Simulation summary

a-GeSe, reaction Ge-Se + H2 → Ge-H + H-Se of one molecule with one Ge-Se bond, at one 2.48 Å bond picked for a low transition state, with the attacked Ge bonded to 2 Se and 2 Ge, and the leaving Se to 2 Ge at an angle of 86° to the bond, in the product by r²SCAN+rVV10 (remark: a learned potential made the glass; other bonds change too) → Bader charge on the attacked Ge atom 0.48 e, Bader charge on the leaving Se atom -0.17 e, AIM charge on the attacking hydrogen atom from the reactant molecule -0.29 e, atoms-in-molecules (AIM) net charge of the transferred hydrogen -0.04 e
the reaction CH2CH(CH2)NC(CH2)NC(CH2)CH2* → CH2C(CH2)NC(CH2)N* + CH2CHCH2* on Ni/Si-terminated NiSi(010) (axes b < a < c) by harmonic transition-state theory on rev-vdW-DF2 (remark: this method missed its lab check on barriers) → log10 kf(200 °C) in s⁻¹ 3.9, log10 kf(300 °C) in s⁻¹ 5.7, log10 kf(400 °C) in s⁻¹ 6.9
a-In–Ga–Zn–O with cation ratio In:Ga:Zn = 2:1:3, Zn atom (bonded to 4 O; 3.54 Å from the defect) at an O vacancy (charge +2; the missing O was bonded to 1 Ga and 3 Zn; nearest metals Zn at 2.3 Å, Zn at 2.4 Å, Zn at 2.6 Å, Ga at 3.0 Å and Zn at 3.4 Å) by LAK on r²SCAN geometries (remark: such values missed their lab check; a learned potential made the glass) → ⁶⁷Zn quadrupolar coupling constant C_Q 20.3 MHz
a-InGaO (In:Ga = 1:1), In atom (with a share of the trapped electrons; neighbours O at 2.12, 2.14, 2.20 and 2.25 Å; H at 1.80 Å; nearest metal In at 3.10 Å; 1.8 Å from the defect) at an O vacancy with one H 2.6 Å away (charge -1; as H on metal; the missing O was bonded to 2 In and 1 Ga; the metals nearest to the vacant site are Ga at 1.6 Å, In at 1.9 Å, In at 2.0 Å, Ga at 3.6 Å and In at 3.7 Å) by r2SCAN (remark: not checked against measurements; a learned potential made the glass; metals trap two of the electrons, and in HSE06 such forms are almost never as stable as charge +1; without the cell's charged background, about 0.2 eV higher per unit of positive charge; with the core hole its sign may differ) → In 1s BE shift (initial state only) vs. mean In BE of the defect-free film -0.18 eV, In 1s BE shift (initial state only, same atom, defective minus pristine) -0.18 eV
wurtzite GaN, Sn-vacancy pair (Sn_Ga–V_N), charge +1, spin 1/2, about C1 symmetry, nucleus: Ga with 3 N at 1.92 to 1.96 Å, with the most spin by HSE06 (remark: the isotropic part lacks core polarization) → ⁶⁹Ga A-tensor eigenvalue of least magnitude 663 MHz, ⁶⁹Ga principal hyperfine coupling constant (second largest in magnitude) 665 MHz, principal value of A(⁶⁹Ga) with the greatest magnitude 781 MHz
4H-SiC, O-H pair (O_C–Hᵢ), quasi-cubic (k) C site, total magnetic moment 1 μB for q = 0 and 0 μB for q = -1, metastable configuration for q = 0 by HSE06 (remark: such values missed their lab check) → structural relaxation energy of the q = 0 state from the atomic positions of the q = -1 state 1.46 eV
hydroxylated α-Al₂O₃(0001) surface with 15.3 bridging OH groups per nm², band of the O-H stretch of OH bonded to two Al (the higher in wavenumber of 2 such; 2 modes per cell) at the reacting site before the step O-H* + Ru(EtCp)2 → O-Ru(EtCp)* + EtCpH, cell area 1.4 nm² by rev-vdW-DF2 (remark: such values missed their lab check in r2SCAN+rVV10) → intensity-weighted band centre (harmonic) 3732 cm-1
amorphous Ga-Zn oxide (Ga:Zn = 1:1), O atom (bonded to 1 Ga and 2 Zn at 1.84 to 1.94 Å), defect-free, quenched sample 8 by r²SCAN with semicore states (remark: such values missed their lab check; a learned potential made the glass) → oxygen-17 quadrupolar coupling C_Q 4.10 MHz
aqueous [VO(C2H5O7P2)(OH)(H2O)2]²⁻, distorted octahedral, doublet, ligand bound by 2 phosphoryl O, protonated at alcohol O and phosphoryl O; ligand, in any protonation state: 1-hydroxyethane-1,1-diphosphonate by ωB97M-V/SMD//B3LYP-D4 with no outer waters → spin population ρs(V) 1.09
wurtzite AlN in P6₃mc, Li-S pair (Li_Al–S_N), charge +2, spin 3/2, about C3v symmetry, nucleus: Al with 4 N at 1.85 to 1.94 Å and 1 Li at 2.58 Å, 1.94 Å from the atom with the most spin, mean of 3 alike by r²SCAN on HSE06 geometries (remark: the ground state is unsure) → aluminum-27 nuclear quadrupole coupling eQV_zz/h 8.07 MHz, Voronoi spin population of the atom 0.003 electrons
amorphous Ga-Zn oxide (Ga:Zn = 2:1), Ga atom (bonded to 4 O; 3.93 Å from the defect) at interstitial H (charge -1; as H on metal; nearest metals Ga at 1.5 Å, Zn at 2.2 Å, Ga at 2.7 Å, Ga at 3.2 Å and Zn at 3.7 Å) by r2SCAN (remark: such values missed their lab check; a learned potential made the glass; usually not the lowest form at this charge) → C_Q(⁷¹Ga) 16.8 MHz, electric field gradient asymmetry parameter 0.66
transition state of the gas-phase reaction Hf(CH3O)(MeCp)2(CH3) + HOSiH2OSiH2OH → Hf(OSiH2OSiH2OH)(CH3O)(MeCp)(CH3) + MeCpH, singlet path, step 2 of 2; path: direct proton transfer from the second OH; second reactant: a molecular model of a pair of neighbouring silanols; surface modeled: silica; MeCpH: 1-methylcyclopentadiene by ωB97X-D3(BJ) → Hf–O distance (bond formed in the reaction) 2.27 Å, Mayer bond order (MBO) of the Hf–O bond created during the reaction 0.41, H–C distance (bond formed in the reaction) 1.10 Å, Mayer bond order (MBO) of the H–C bond created during the reaction 0.91, H–O distance (bond formed in the reaction) 1.22 Å, Mayer bond order (MBO) of the H–O bond created during the reaction 0.45